Calculations on monoclinic Sn3GeSe4 (space group Cm) with rVV10 yield a volume of 32.6 Å³ per atom. With MACE-MPA-0 (machine-learned potential), we obtain for tetragonal Mg5Au intermetallic (space group P4/mmm) a volume of 21.4 Å³ per atom. Calculations on tetragonal Al4SnSiS2 (space group I-4) with GGA-PBEsol yield a lowest optical phonon at the zone centre (negative if imaginary) of 82.34 cm⁻¹. Calculations on Sn (space group Pm-3n) with HSE06 yield a calculated band gap of 0.00 eV. In experiments on Sn (α), the band gap is 0.0 eV (0 K, direct). With M05-2X, we obtain for wurtzite CdSe (space group P6_3mc) a calculated smallest direct gap of 3.838 eV. In the lab, it shows a band gap of 1.7 eV (hexagonal). With SevenNet-0 (machine-learned potential), we obtain for tetragonal magnesium cadmium zinc selenide (Mg2CdZnSe4) (space group P-42m) a shear modulus (Hill average) of 16.82 GPa, a Young's modulus (Hill average) of 45.14 GPa, an elastic constant C11 of 60.36 GPa, an elastic constant C12 of 40.79 GPa, an elastic constant C13 of 41.20 GPa and an elastic constant C33 of 60.82 GPa. With MACE-MPA-0 (machine-learned potential), we obtain for tetragonal SrMgTiPt2 intermetallic (space group I-4m2) a shear modulus (Hill average) of 25.03 GPa, a Young's modulus (Hill average) of 67.32 GPa, an elastic constant C11 of 95.71 GPa, an elastic constant C12 of 55.32 GPa, an elastic constant C13 of 61.15 GPa and an elastic constant C33 of 106.6 GPa. With PBE0, we obtain for tetragonal MgCdGe2As4 (space group I-4) (+2% [100] uniaxial strain, lateral dimensions fixed) a calculated smallest direct gap of 1.499 eV, an energy relative to the unstrained cell of 2.893 meV/atom and a uniaxial stress, positive in tension of 1.844 GPa. Calculations on tetragonal P2O2Se (space group I4/mmm) with GGA-PBEsol yield a lowest optical phonon at the zone centre (negative if imaginary) of -396.3 cm⁻¹. With HSE06, we obtain for LaRuSn (space group P4/nmm) a lowest optical phonon at the zone centre (negative if imaginary) of 81.13 cm⁻¹. Calculations on orthorhombic Mg2In intermetallic (space group Immm) with GGA-PBEsol yield a volume of 22.4 Å³ per atom. Calculations on orthorhombic scandium titanium rhodium germanide (ScTiRh4Ge4) (space group Cmmm) with LDA (remark: doubtful: it includes the strain energy of another functional's geometry) yield an energy of mixing from ScRh2Ge2 and TiRh2Ge2 in the I4/mmm structure of 0.949 meV/atom.